1. Hf5Si3N (space group P63/mcm): r2SCAN, for the best-conducting or the mean polarisation (remark: above a zero of ε1 at 0.68 eV that is too damped to count) energy of the lowest plasmon for the best-conducting or the mean polarisation 19.25 eV
2. Ni4Al3Ge (space group R3, no. 146): r2SCAN, for the best-conducting or the mean polarisation (remark: above a zero of ε1 at 0.66 eV that is too damped to count) energy of the lowest plasmon for the best-conducting or the mean polarisation 19.41 eV
3. Sc3Se4 (space group R3m, no. 160): r2SCAN, for the best-conducting or the mean polarisation (remark: above a zero of ε1 at 0.92 eV that is too damped to count) energy of the lowest plasmon for the best-conducting or the mean polarisation 18.42 eV
4. Pd2Al13 (space group P-1, no. 2): r2SCAN, for the best-conducting or the mean polarisation energy of the lowest plasmon for the best-conducting or the mean polarisation 16.30 eV
5. Lu2Mo2C3 (space group C2/m): r2SCAN, for the best-conducting or the mean polarisation (remark: above a zero of ε1 at 1.41 eV that is too damped to count) energy of the lowest plasmon for the best-conducting or the mean polarisation 18.37 eV
6. PrNdTe (space group I4/mmm): r2SCAN, for the best-conducting or the mean polarisation (remark: above a zero of ε1 at 2.93 eV that is too damped to count) energy of the lowest plasmon for the best-conducting or the mean polarisation 12.99 eV
7. MnNi4Zn3 (space group R-3m): r2SCAN, for the best-conducting or the mean polarisation (remark: above a zero of ε1 at 3.53 eV that is too damped to count) energy of the lowest plasmon for the best-conducting or the mean polarisation 14.38 eV
8. Y6In2O (space group Fm-3m), wavelength: 555, thickness: 200: PBEsol, for the best-conducting or the mean polarisation (remark: above a zero of ε1 at 0.34 eV that is too damped to count) energy of the lowest plasmon for the best-conducting or the mean polarisation 12.75 eV
9. MgNiGe (space group Pnma, no. 62): r2SCAN, for the best-conducting or the mean polarisation (remark: above a zero of ε1 at 2.54 eV that is too damped to count) energy of the lowest plasmon for the best-conducting or the mean polarisation 16.74 eV
10. Y2Ge3 (space group Immm): r2SCAN, for the best-conducting or the mean polarisation energy of the lowest plasmon for the best-conducting or the mean polarisation 15.19 eV
11. Ni3PtAl4 (space group P4/mmm), wavelength: 633, thickness: 10: r2SCAN, for the best-conducting or the mean polarisation (remark: above a zero of ε1 at 1.95 eV that is too damped to count) energy of the lowest plasmon for the best-conducting or the mean polarisation 19.19 eV
12. TiNiGa (space group P-62m, no. 189): r2SCAN, for the best-conducting or the mean polarisation (remark: above a zero of ε1 at 0.60 eV that is too damped to count) energy of the lowest plasmon for the best-conducting or the mean polarisation 15.63 eV
13. In4As3Te (space group I-42m, no. 121): r2SCAN+rVV10, for the best-conducting or the mean polarisation energy of the lowest plasmon for the best-conducting or the mean polarisation 1.23 eV
14. FeCo5Ga4 (space group P4/mmm, no. 123): r2SCAN, for the best-conducting or the mean polarisation (remark: above a zero of ε1 at 1.05 eV that is too damped to count) energy of the lowest plasmon for the best-conducting or the mean polarisation 18.01 eV
15. antiperovskite Ti3TlC: r2SCAN, for the best-conducting or the mean polarisation (remark: above a zero of ε1 at 0.41 eV that is too damped to count) energy of the lowest plasmon for the best-conducting or the mean polarisation 9.54 eV
16. YCo2Si2 (space group I4/mmm, no. 139): r2SCAN+rVV10, for the best-conducting or the mean polarisation (remark: above a zero of ε1 at 1.94 eV that is too damped to count) energy of the lowest plasmon for the best-conducting or the mean polarisation 17.45 eV
17. Zr3TaN2 (space group R-3m, no. 166): r2SCAN, for the best-conducting or the mean polarisation (remark: above a zero of ε1 at 3.30 eV that is too damped to count) energy of the lowest plasmon for the best-conducting or the mean polarisation 16.22 eV
18. HgSbP (space group P3m1, no. 156): r2SCAN, for the best-conducting or the mean polarisation (remark: above a zero of ε1 at 1.63 eV that is too damped to count) energy of the lowest plasmon for the best-conducting or the mean polarisation 16.04 eV
19. Bi2In2Se5 (space group P-3m1, no. 164): r2SCAN+rVV10, for the best-conducting or the mean polarisation (remark: above a zero of ε1 at 0.19 eV that is too damped to count) energy of the lowest plasmon for the best-conducting or the mean polarisation 15.47 eV
20. HoCoSn (space group Pnma, no. 62): r2SCAN, for the best-conducting or the mean polarisation (remark: above a zero of ε1 at 0.16 eV that is too damped to count) energy of the lowest plasmon for the best-conducting or the mean polarisation 14.87 eV
21. Au3TiTe4 (space group P-43m, no. 215): r2SCAN, for the best-conducting or the mean polarisation (remark: above a zero of ε1 at 0.87 eV that is too damped to count) energy of the lowest plasmon for the best-conducting or the mean polarisation 14.61 eV
22. ScTcSn4 (space group I4/mcm, no. 140): r2SCAN, for the best-conducting or the mean polarisation (remark: above a zero of ε1 at 0.38 eV that is too damped to count) energy of the lowest plasmon for the best-conducting or the mean polarisation 15.39 eV
23. Sc5Pd4Si6 (space group Immm, no. 71): r2SCAN+rVV10, for the best-conducting or the mean polarisation (remark: above a zero of ε1 at 0.91 eV that is too damped to count) energy of the lowest plasmon for the best-conducting or the mean polarisation 17.18 eV
24. Zr3Se (space group P4_2/n, no. 86): r2SCAN+D4, for the best-conducting or the mean polarisation (remark: above a zero of ε1 at 1.00 eV that is too damped to count) energy of the lowest plasmon for the best-conducting or the mean polarisation 18.66 eV
25. CrTi3Te6 (space group C2/m, no. 12), wavelength: 633, thickness: 10: r2SCAN, for the best-conducting or the mean polarisation (remark: above a zero of ε1 at 0.76 eV that is too damped to count) energy of the lowest plasmon for the best-conducting or the mean polarisation 17.34 eV
26. CaZn (space group Cmcm): r2SCAN, for the best-conducting or the mean polarisation (remark: above a zero of ε1 at 3.92 eV that is too damped to count) energy of the lowest plasmon for the best-conducting or the mean polarisation 10.62 eV
27. MoCr4 (space group I4/m, no. 87): r2SCAN, for the best-conducting or the mean polarisation (remark: above a zero of ε1 at 0.64 eV that is too damped to count) energy of the lowest plasmon for the best-conducting or the mean polarisation 10.42 eV
28. CaZn2 (space group P63/mmc): r2SCAN, for the best-conducting or the mean polarisation energy of the lowest plasmon for the best-conducting or the mean polarisation 11.43 eV
29. Y8CN3 (space group R-3m): r2SCAN, for the best-conducting or the mean polarisation (remark: above a zero of ε1 at 0.95 eV that is too damped to count) energy of the lowest plasmon for the best-conducting or the mean polarisation 12.74 eV
30. SrRu2O8 (space group R-3, no. 148): r2SCAN, for the best-conducting or the mean polarisation energy of the lowest plasmon for the best-conducting or the mean polarisation 0.70 eV
31. Sm2Fe4Co13 (space group R3m, no. 160): r2SCAN, for the best-conducting or the mean polarisation energy of the lowest plasmon for the best-conducting or the mean polarisation 8.87 eV
32. LiCaPb (space group P-6m2), wavelength: 633, thickness: 10: r2SCAN, for the best-conducting or the mean polarisation (remark: above a zero of ε1 at 0.77 eV that is too damped to count) energy of the lowest plasmon for the best-conducting or the mean polarisation 11.31 eV